Task: estimate the PBEsol0 result for Sn2Pb3Se2Te3 (space group R3m) (uniaxially strained by -1.6% along [1-100]).
Answer: volume 30.2 Å³ per atom

Q: What does hybrid DFT (HSE06) give for MgHfAg4 (space group Cmmm)?
A: The volume is 18.2 Å³ per atom.